Task: estimate the r²SCAN+rVV10 result for one CO2 molecule in amorphous silicon oxycarbide with 9% C and no H (modelled as Si42C10O64) (at one cell's bottleneck, in a ring of 7 Si and 7 O atoms, centred 2.27 Å from the nearest atom of the undisturbed glass, closest contact C to O 2.43 Å, at the transition state) (remark: the glass is a bond-switching model; for the intact gas, which may also react with the glass).
Answer: Bader charge of the molecule -0.03 e, longest bond length in the molecule 1.168 Å, largest displacement of an atom of the glass 0.29 Å and strain energy of the glass 0.31 eV

Task: estimate the r²SCAN+rVV10 result for one NO molecule in CH2-bridged OSG (SiCOH) with CH2 at 25% of the bridging sites (modeled as Si32C16O48H32) (at rest in the lowest-energy site of one cell, centered 2.93 Å from the nearest atom of the pristine glass, shortest contact N–O 2.76 Å) (remark: the glass is a bond-switching model; the search can miss sites where the gas takes an electron or reacts).
Answer: Bader charge of the molecule -0.03 e, share of the free molecule's spin that stays on it 0.97, bond length in the molecule 1.166 Å, largest displacement of an atom of the glass 0.08 Å and strain energy of the glass 0.01 eV

Task: estimate the r²SCAN+rVV10 result for one HF molecule in amorphous sp²-bonded BN (at one cell's lowest site, centred 2.72 Å from the nearest atom of the undisturbed glass, closest contact H to N 1.74 Å, at rest) (remark: the glass is a bond-switching model; for the intact gas, which may also react with the glass).
Answer: Bader charge of the molecule -0.08 e, bond length in the molecule 0.974 Å, largest displacement of an atom of the glass 0.08 Å and strain energy of the glass 0.07 eV

Task: estimate the r²SCAN+rVV10 result for one H2O molecule in glassy Si4O5N2 (bottleneck in one glass cell, saddle-point geometry, ring composition 8 Si + 3 N + 5 O, center-to-nearest-atom distance 2.07 Å in the unperturbed host, shortest contact r(H···O) = 1.73 Å) (remark: a learned potential made the glass; for the intact gas, which may also react with the glass; a lower path may be missing).
Answer: Bader charge of the molecule -0.04 e, longest bond length in the molecule 0.975 Å, largest displacement of an atom of the glass 0.27 Å and strain energy of the glass 1.15 eV

Q: What does r²SCAN+rVV10 give for one NH3 molecule in organosilicate glass (SiCOH) with two methyl groups to three Si (modelled as Si27C18O45H54) (at one cell's lowest site, centred 2.29 Å from the nearest atom of the undisturbed glass, closest contact N to Si 2.03 Å, at rest) (remark: the glass is a bond-switching model)?
A: The Bader charge of the molecule is 0.06 e, the longest bond length in the molecule is 1.023 Å, the largest displacement of an atom of the glass is 0.68 Å and the strain energy of the glass is 1.14 eV.

Q: What does r²SCAN+rVV10 give for one HCl molecule in fluorosilicate glass (SiOF) with 7% F (modelled as Si36F8O68) (at one cell's lowest site, centred 2.9 Å from the nearest atom of the undisturbed glass, closest contact H to F 2.32 Å, at rest) (remark: the glass is a bond-switching model)?
A: The Bader charge of the molecule is 0.02 e, the bond length in the molecule is 1.284 Å, the largest displacement of an atom of the glass is 0.16 Å and the strain energy of the glass is 0.03 eV.

Q: What does r²SCAN+rVV10 give for one HF molecule in C96H54 model of a-C:H at 36 at% H (at rest in the lowest-energy site of one cell, centered 2.1 Å from the nearest atom of the pristine glass, shortest contact H–C 1.97 Å) (remark: the glass is a bond-switching model)?
A: The Bader charge of the molecule is -0.09 e, the bond length in the molecule is 0.962 Å, the largest displacement of an atom of the glass is 0.05 Å and the strain energy of the glass is 0.01 eV.

Task: estimate the r²SCAN+rVV10 result for one H2O molecule in a-SiCN:H with 21 at.% H (modeled as Si46N32C26H28) (at rest in the lowest-energy site of one cell, centered 1.9 Å from the nearest atom of the pristine glass, shortest H–H contact 1.59 Å) (remark: the glass is a bond-switching model; for the intact gas, which may also react with the glass).
Answer: Bader charge of the molecule -0.04 e, longest bond length in the molecule 0.977 Å, largest displacement of an atom of the glass 0.19 Å and strain energy of the glass 0.06 eV

Q: What does r²SCAN+rVV10 give for one CH4 molecule in amorphous SiO2 with one OH group to six Si (modelled as Si36O75H6) (at one cell's bottleneck, in a ring of 10 Si and 10 O atoms, centred 0.72 Å from the nearest atom of the undisturbed glass, closest contact H to H 1.77 Å, at the transition state) (remark: the glass is a bond-switching model)?
A: The Bader charge of the molecule is 0.00 e, the longest bond length in the molecule is 1.088 Å, the largest displacement of an atom of the glass is 1.77 Å and the strain energy of the glass is 1.54 eV.

Q: What does r²SCAN+rVV10 give for one H2O molecule in BPSG oxide with atomic ratios B/Si = 3/14 and P/Si = 2/14 (simulation cell Si28B6P4O75) (at rest in the lowest-energy site of one cell, centered 2.32 Å from the nearest atom of the pristine glass, shortest contact H–O 1.54 Å) (remark: the glass is a bond-switching model)?
A: The Bader charge of the molecule is -0.01 e, the longest bond length in the molecule is 1.004 Å, the largest displacement of an atom of the glass is 0.50 Å and the strain energy of the glass is 1.47 eV.

Task: estimate the r²SCAN+rVV10 result for one CH4 molecule in organosilicate glass (SiCOH) with one methyl group to each Si (modelled as Si22C22O33H66) (at one cell's bottleneck, centred 1.79 Å from the nearest atom of the undisturbed glass, closest contact H to O 2.25 Å, at the transition state) (remark: the glass is a bond-switching model; one of the path's saddles is unconfirmed, so the barrier may be too low; a lower path may be missing).
Answer: Bader charge of the molecule 0.00 e, longest bond length in the molecule 1.089 Å, largest displacement of an atom of the glass 2.24 Å, strain energy of the glass 0.40 eV and strain energy that stays once the gas is removed 0.12 eV

Task: estimate the r²SCAN+rVV10 result for one Cl2 molecule in a-SiCN:H with 39 at.% H (modeled as Si36N22C28H54) (at rest in the lowest-energy site of one cell, centered 2.69 Å from the nearest atom of the pristine glass, shortest contact Cl–H 2.37 Å) (remark: the glass is a bond-switching model; for the intact gas, which may also react with the glass).
Answer: Bader charge of the molecule -0.07 e, bond length in the molecule 1.998 Å, largest displacement of an atom of the glass 0.29 Å and strain energy of the glass 0.07 eV

Task: estimate the r²SCAN+rVV10 result for one HF molecule in SiOCN glass (H atomic fraction 11%, model stoichiometry Si40O40N18C10H14) (at rest in the lowest-energy site of one cell, centered 1.73 Å from the nearest atom of the pristine glass, shortest contact H–N 1.68 Å) (remark: the glass is a bond-switching model; for the intact gas, which may also react with the glass).
Answer: Bader charge of the molecule -0.07 e, bond length in the molecule 0.979 Å, largest displacement of an atom of the glass 0.43 Å and strain energy of the glass 0.08 eV

Q: What does r²SCAN+rVV10 give for one H2 molecule in amorphous Al2O3 (at one cell's bottleneck, in a ring of 5 Al and 5 O atoms, centred 1.83 Å from the nearest atom of the undisturbed glass, closest contact H to O 1.95 Å, at the transition state) (remark: a learned potential made the glass)?
A: The Bader charge of the molecule is -0.03 e, the bond length in the molecule is 0.732 Å, the largest displacement of an atom of the glass is 0.34 Å and the strain energy of the glass is 0.45 eV.

Q: What does r²SCAN+rVV10 give for one H2O molecule in amorphous SiO2 of low density (at one cell's lowest site, centred 2.45 Å from the nearest atom of the undisturbed glass, closest contact H to O 2.06 Å, at rest) (remark: the glass is a bond-switching model)?
A: The Bader charge of the molecule is 0.01 e, the longest bond length in the molecule is 0.976 Å, the largest displacement of an atom of the glass is 0.25 Å and the strain energy of the glass is 0.59 eV.

Task: estimate the r²SCAN+rVV10 result for one H2O molecule in hydrogenated amorphous silicon, with 10% H (modelled as H12Si108) (at one cell's bottleneck, in a ring of 10 Si atoms, centred 1.92 Å from the nearest atom of the undisturbed glass, closest contact O to Si 1.86 Å, at the transition state) (remark: a learned potential made the glass; for the intact gas, which may also react with the glass; the gas is partly an ion, which semilocal DFT favours; a lower path may be missing).
Answer: Bader charge of the molecule -0.36 e, longest bond length in the molecule 1.016 Å, largest displacement of an atom of the glass 0.50 Å and strain energy of the glass 1.12 eV